DFT results

According to r²SCAN+rVV10, SbSc4Te3 (space group P63/mmc) has a calculated Eg of 0.00 eV. At the AMSET without the carriers' screening of phonons (r²SCAN's bands fitted to HSE06's, with spin-orbit coupling) level, the magnesium cadmium selenide MgCd2Se3 (space group Imm2) shows an AMSET-calculated electron mobility μe at 900 K of 56 cm²/(V s), an n-type PF_max at 900 K calculated with AMSET of 4.2 μW/(cm K²), an n-type Seebeck coefficient S (10¹⁹ cm⁻³, 900 K, AMSET) of -217 uV/K, a maximum n-type thermoelectric figure of merit at 900 K for an assumed κL of 0.30, an AMSET electron mobility along the second-best axis at 900 K of 55 cm²/(V s) and a polar optical phonon scattering rate of electrons in the pure crystal at 900 K of 165.4 per ps. At the Boltzmann equation in r²SCAN+rVV10 level, CaSn2O3 (space group Pnma) shows a ratio of coherence conductivity κc to total lattice thermal conductivity κL at 300 K (BTE with the r2SCAN functional) of 3.10 % and a mean phonon Γ/ω (r2SCAN, 300 K) of 2.2 %. At the hybrid DFT (HSE06) level, Ag2GeHgS4 (space group Pc) shows a calculated direct gap Eg^dir of 1.58 eV, a calculated band gap including spin-orbit coupling of 1.57 eV, a D_calc of 5.47 g/cm³ and an energy relative to competing phases of -15 meV per atom. As measured, Ag2GeHgS4 (orthorhombic) has a density of 5.629 g/cm³ (calculated from X-ray cell). At the Eliashberg theory (on r²SCAN's linear response, with PBEsol's spin-orbit correction) level, ordered Hf0.5Zr0.5N (space group R-3m) (spin-orbit: if heavy) shows a ξ0 (clean limit, r2SCAN + any SOC correction) of 52 nm, a superconducting gap variation across the Fermi surface (r2SCAN, SOC-corrected where applicable) of 47 % and an electron–phonon coupling constant times mean square phonon energy (r2SCAN, including any spin–orbit correction) of 1164 meV². According to BSE on r²SCAN, olivine-type lithium magnesium orthophosphate has a linear dichroism in O K-edge XAS of 1.68 Mb and a BSE depth of the lowest-energy O K-edge XAS peak below the CBM of 0.5 eV. At the PBE0 level, the yttrium gallium oxide Y3GaO6 (space group Cmc21) (remark: without LO-TO splitting) shows a highest Γ-point phonon frequency of 685 cm-1. According to DFT (r2SCAN), Sc2Fe3Co (space group R-3m) has a net magnetization of 1.13 μB per atom. At the DFT-PBEsol level, rocksalt yttrium monoarsenide (space group Fm-3m) shows a bulk modulus B0 of 83 GPa. At the DFT (r2SCAN) level, Nb3Mo5 (space group Im-3m) shows a formation energy from the elements of -0.11 eV per atom. At the DFT (r2SCAN) level, the Ta-Au compound TaAu4 (space group I4/m) shows a net magnetization of 0.00 μB per atom. At the r²SCANh level, AlO6Sb3 (space group Cmc21) shows a net magnetization of 0.00 μB per atom. At the HSE06+D3 level, BiSbTe3 (space group Pnma) shows a calculated Eg of 0.64 eV. According to r²SCAN+rVV10, the (0 1 0) orthorhombic silver indium disulfide surface has a valence band maximum below the vacuum level of 6.03 eV. At the DFT (r2SCAN) level, YSc3Ni4 (space group R-3m) shows a spin polarization of the current (negative for minority spin) of 0.00 %, a lowest intraband plasma frequency over all polarization directions of 4.42 eV, a maximum plasma frequency over all directions of 4.76 eV, a ρλ product of 11.0 10⁻¹⁶ Ω m², a ρλ along the best axis of 10.6 10⁻¹⁶ Ω m² and a product of bulk resistivity and mean free path along the least favourable axis of 11.8 10⁻¹⁶ Ω m². At the HSE06, on the structure from r²SCAN, of the electrons alone, at long wavelengths level, Li3V4O12 (space group P1) shows a birefringence Δn of 0.407 and a RI of 2.273.